Calculated properties

Formula; Theory; Remark; Result
amorphous Ge8S83Se9; r2SCAN+rVV10; a learned potential made the glass; density 2.40 g/cm³
amorphous Al56Si34Y10 oxide; r2SCAN+rVV10; a learned potential made the glass; density 3.10 g/cm³
Ta₂O₅-ZrO₂-TiO₂-GeO₂ glass (molar ratio 36.1:35.4:21.8:6.8); r2SCAN+rVV10; a learned potential made the glass; "density 6.443 g/cm³; Young's modulus 97.424 GPa; mean coordination of the cations 5.747; mean bond length 1.997 Å; formation energy -3.156 eV/atom"
Fe₆₇B₂₇Ta₆ glass; r2SCAN; a learned potential made the glass; density 8.21 g/cm³
amorphous In77Ge15Al8 oxide; r2SCAN+rVV10; a learned potential made the glass; "density 6.317 g/cm³; Young's modulus 104.765 GPa; mean coordination of the cations 5.396; mean bond length 2.092 Å; formation energy -1.904 eV/atom"
Ge₂₉Ga₂₈Te₂₆Se₁₇ glass; r2SCAN+rVV10; a learned potential made the glass; density 5.19 g/cm³
Te₅₁Ga₁₉Se₁₉Si₁₁ glass; r2SCAN+rVV10; a learned potential made the glass; "density 4.798 g/cm³; Young's modulus 20.626 GPa; mean coordination 2.813; mean bond length 2.568 Å; formation energy -0.214 eV/atom"
ZnO-MgO-HfO₂-SnO₂ glass (molar ratio 54:22:16:8); r2SCAN+rVV10; a learned potential made the glass; "density 6.096 g/cm³; Young's modulus 117.069 GPa; mean coordination of the cations 4.775; mean bond length 2.025 Å; formation energy -2.298 eV/atom"